hexagonal CoNiPt2 (P-6m2) was studied in SOGGA, where its electronic density of states near the Fermi level (within about 0.2 eV) equals 1.251 states/eV per atom, its DOS spin polarization near EF equals -68.80 % and its maximum local spin moment equals 1.917 Bohr magnetons.
Within HISS, tetragonal Al4CoCu2 (P4/mmm) is found to have an electronic density of states near the Fermi level (within about 0.2 eV) of 0.241 states/eV per atom, a G_VRH of 75.03 GPa, a modulus of elasticity (Hill average) of 189.6 GPa, a single-crystal elastic constant C11 of 269.3 GPa, a single-crystal elastic constant C12 of 39.37 GPa and a single-crystal elastic constant C13 of 90.51 GPa.
monoclinic Al5NiRu4 (C2/m) was studied in r2SCAN+rVV10, where its electronic density of states near the Fermi level (within about 0.2 eV) equals 0.435 states/eV per atom.
Within DFT (r2SCAN), Pt (R-3m) is found to have an electronic density of states near the Fermi level (within about 0.2 eV) of 1.684 states/eV per atom and a mean Fermi velocity ⟨vF⟩ of 3.841 10⁵ m/s.